aqueous half-reaction [Co(C6H5O7)(H2O)3] + e⁻ ⇌ [Co(C6H5O7)(H2O)3]⁻, ligand, in any protonation state: citrate by PBE0-D3(BJ)/SMD//B3LYP-D4 with no outer waters and a literature proton hydration energy (remark: the same calculation in ωB97M-V/SMD missed its lab check; the method's mean absolute error on like measurements is 0.38 V) => standard reduction potential E° versus the standard hydrogen electrode 1.38 V
aqueous half-reaction [MoO2F2(H2O)2] + e⁻ ⇌ [MoOF2(OH)2]⁻ + H2O by ωB97M-V/SMD//B3LYP-D4 with no outer waters and a literature proton hydration energy (remark: this method missed its lab check; the method's mean absolute error on like measurements is 0.49 V) => standard reduction potential E° versus the standard hydrogen electrode 0.35 V
aqueous half-reaction [AsO3(OH)]²⁻ + 2 H⁺ + 2 e⁻ ⇌ [AsO2(OH)]²⁻ + H2O by ωB97M-V/SMD//B3LYP-D4 with 12 explicit outer waters plus a DLPNO-CCSD(T) correction found without them (remark: the method's mean absolute error on like measurements is 0.09 V) => standard reduction potential E° versus the standard hydrogen electrode 0.16 V
aqueous half-reaction [Cu(CN)(H2O)4]⁺ + e⁻ ⇌ [Cu(CN)(H2O)3] + H2O, ligand, in any protonation state: cyanide by ωB97M-V/C-PCM//B3LYP-D4 with no outer waters and a literature proton hydration energy (remark: the same calculation in ωB97M-V/SMD missed its lab check) => standard reduction potential E° versus the standard hydrogen electrode 1.10 V
aqueous half-reaction [MoF3(OH)(H2O)2] + e⁻ ⇌ [MoF3(OH)(H2O)2]⁻ by ωB97M-V/SMD//B3LYP-D4 with 12 explicit outer waters (remark: the method's mean absolute error on like measurements is 0.19 V) => standard reduction potential E° versus the standard hydrogen electrode 0.02 V
aqueous half-reaction [RuOF4(OH)]⁻ + 2 H⁺ + 2 e⁻ ⇌ [RuF4(OH)(H2O)]⁻ by r2SCAN-D4/SMD//B3LYP-D4 with 12 explicit outer waters (remark: the method's mean absolute error on like measurements is 0.30 V; a closed shell was kept, though an open one is lower) => standard reduction potential E° versus the standard hydrogen electrode 1.33 V
the aqueous half-reaction [SnF3(OH)3]²⁻ + 2 H⁺ + 2 e⁻ ⇌ [SnF3(OH)]²⁻ + 2 H2O by ωB97M-V/C-PCM//B3LYP-D4 with no outer waters (remark: the same calculation in ωB97M-V/SMD missed its lab check) => standard reduction potential E° versus the standard hydrogen electrode -0.06 V
aqueous half-reaction [Cu(C2H7NO)(H2O)4]²⁺ + e⁻ ⇌ [Cu(C2H7NO)(H2O)2]⁺ + 2 H2O, ligand, in any protonation state: ethanolamine by r2SCAN-D4/SMD//B3LYP-D4 with no outer waters and a literature proton hydration energy (remark: the same calculation in ωB97M-V/SMD missed its lab check; the method's mean absolute error on like measurements is 0.26 V) => standard reduction potential E° versus the standard hydrogen electrode 0.15 V
aqueous half-reaction [MoOF4(H2O)]⁻ + e⁻ ⇌ [MoF4(OH)2]²⁻ by r2SCAN-D4/SMD//B3LYP-D4 with 12 explicit outer waters (remark: the method's mean absolute error on like measurements is 0.30 V) => standard reduction potential E° versus the standard hydrogen electrode -0.90 V
the aqueous half-reaction [SbF2(OH)4]⁻ + 2 H⁺ + 2 e⁻ ⇌ [SbF2(OH)2]⁻ + 2 H2O by r2SCAN-D4/SMD//B3LYP-D4 with 12 explicit outer waters (remark: the method's mean absolute error on like measurements is 0.30 V) => standard reduction potential E° versus the standard hydrogen electrode 0.41 V
aqueous half-reaction [CoCl(H2O)5]²⁺ + e⁻ ⇌ [CoCl(H2O)5]⁺ by ωB97M-V/C-PCM//B3LYP-D4 with no outer waters and a literature proton hydration energy (remark: the same calculation in ωB97M-V/SMD missed its lab check) => standard reduction potential E° versus the standard hydrogen electrode 2.90 V
aqueous half-reaction [Cu(C2H4N4)(H2O)5]²⁺ + e⁻ ⇌ [Cu(C2H4N4)(H2O)2]⁺ + 3 H2O, ligand, in any protonation state: 3-amino-1,2,4-triazole by r2SCAN-D4/SMD//B3LYP-D4 with no outer waters and a literature proton hydration energy (remark: the same calculation in ωB97M-V/SMD missed its lab check; the method's mean absolute error on like measurements is 0.26 V) => standard reduction potential E° versus the standard hydrogen electrode 0.47 V
the aqueous half-reaction [WO4]²⁻ + 2 H2O + H⁺ + e⁻ ⇌ [WO(OH)5]²⁻ by ωB97M-V/SMD//B3LYP-D4 with 12 explicit outer waters (remark: the method's mean absolute error on like measurements is 0.19 V) => standard reduction potential E° versus the standard hydrogen electrode -0.81 V
the aqueous half-reaction [Mn(OH)(H2O)5]²⁺ + e⁻ ⇌ [Mn(OH)(H2O)5]⁺ by ωB97M-V/C-PCM//B3LYP-D4 with no outer waters and a literature proton hydration energy (remark: the same calculation in ωB97M-V/SMD missed its lab check) => standard reduction potential E° versus the standard hydrogen electrode 1.53 V
aqueous half-reaction [RuOF3(OH)(H2O)] + 2 e⁻ ⇌ [RuF3(OH)3]²⁻ by r2SCAN-D4/SMD//B3LYP-D4 with 12 explicit outer waters (remark: the method's mean absolute error on like measurements is 0.30 V; a closed shell was kept, though an open one is lower) => standard reduction potential E° versus the standard hydrogen electrode 1.15 V
aqueous half-reaction [Cu(OH)(H2O)5]⁺ + e⁻ ⇌ [Cu(OH)(H2O)] + 4 H2O by ωB97M-V/C-PCM//B3LYP-D4 with no outer waters and a literature proton hydration energy (remark: the same calculation in ωB97M-V/SMD missed its lab check) => standard reduction potential E° versus the standard hydrogen electrode 0.58 V
aqueous half-reaction [VO2Cl2(OH)]²⁻ + H⁺ + e⁻ ⇌ [VOCl2(OH)2]²⁻ by r2SCAN-D4/SMD//B3LYP-D4 with 12 explicit outer waters (remark: the method's mean absolute error on like measurements is 0.30 V) => standard reduction potential E° versus the standard hydrogen electrode 0.44 V
aqueous half-reaction [Cu(C3H3NS)(H2O)5]²⁺ + e⁻ ⇌ [Cu(C3H3NS)(H2O)3]⁺ + 2 H2O, ligand, in any protonation state: thiazole by ωB97M-V/C-PCM//B3LYP-D4 with no outer waters and a literature proton hydration energy (remark: the same calculation in ωB97M-V/SMD missed its lab check) => standard reduction potential E° versus the standard hydrogen electrode 0.85 V
aqueous half-reaction [Cr(OH)(H2O)5]²⁺ + H⁺ + e⁻ ⇌ [Cr(H2O)6]²⁺ by r2SCAN-D4/SMD//B3LYP-D4 with no outer waters (remark: the same calculation in ωB97M-V/SMD missed its lab check; the method's mean absolute error on like measurements is 0.26 V) => standard reduction potential E° versus the standard hydrogen electrode -0.41 V
aqueous half-reaction [VOCl2(OH)(H2O)2] + H⁺ + e⁻ ⇌ [VOCl2(H2O)3] by LC-ωPBE-D3(BJ)/SMD//B3LYP-D4 with no outer waters (remark: the same calculation in ωB97M-V/SMD missed its lab check; the method's mean absolute error on like measurements is 0.44 V) => standard reduction potential E° versus the standard hydrogen electrode 1.53 V
the aqueous half-reaction [MoOCl(OH)2(H2O)2] + e⁻ ⇌ [MoCl(OH)4(H2O)]⁻ by r2SCAN-D4/SMD//B3LYP-D4 with no outer waters and a literature proton hydration energy (remark: the same calculation in ωB97M-V/SMD missed its lab check; the method's mean absolute error on like measurements is 0.26 V) => standard reduction potential E° versus the standard hydrogen electrode -0.83 V
aqueous half-reaction [SeO4]²⁻ + 2 H⁺ + 2 e⁻ ⇌ [SeO3]²⁻ + H2O by ωB97M-V/SMD//B3LYP-D4 with no outer waters (remark: this method missed its lab check; the method's mean absolute error on like measurements is 0.49 V) => standard reduction potential E° versus the standard hydrogen electrode 0.61 V
aqueous half-reaction [CrO2(OH)2] + 2 H2O + 3 H⁺ + 3 e⁻ ⇌ [Cr(OH)3(H2O)3] by r2SCAN-D4/SMD//B3LYP-D4 with no outer waters (remark: the same calculation in ωB97M-V/SMD missed its lab check; the method's mean absolute error on like measurements is 0.26 V) => standard reduction potential E° versus the standard hydrogen electrode 0.64 V
aqueous half-reaction [Co(C6H5N3)(H2O)5]³⁺ + e⁻ ⇌ [Co(C6H5N3)(H2O)5]²⁺, ligand, in any protonation state: benzotriazole by r2SCAN-D4/SMD//B3LYP-D4 with 12 explicit outer waters (remark: the method's mean absolute error on like measurements is 0.30 V) => standard reduction potential E° versus the standard hydrogen electrode 0.99 V